Task: estimate the transition-state theory on ωB97M-V//r2SCAN+rVV10 result for the reaction Ru(tmm)(CO)3 → Ru(tmm)(CO)2* + CO (Ru(tmm)(CO)3 = tricarbonyl(trimethylenemethane)ruthenium) at a full inhibitor layer of methanesulfonic acid (bound by MeSO3H + OH* → CH3SO3* + H2O; 0.7 per nm²) on methylated amorphous SiO2 (a model of SiOCH), with 2.8 Si-CH3 and 1.4 OH per nm² (1.45 nm² cell, gas at 10 Pa) (remark: not checked against measurements; one patch of a glass that a learned potential made; the slab may have a lower form; with estimated vibrations).
Answer: activation energy for reaction out of the adsorbed state from the Arrhenius equation at 250 °C 1.56 eV, log10(k/s⁻¹) from the adsorbed state at 250 °C -1.9, lg(k_rev/s⁻¹), T = 250 °C 9.5, Ea,des of the gaseous product at 250 °C (Arrhenius) 0.21 eV, base-10 logarithm of the product desorption rate constant in s⁻¹ at 250 °C 12.0 and log10 of the reaction probability per impingement at T = 250 °C -15.5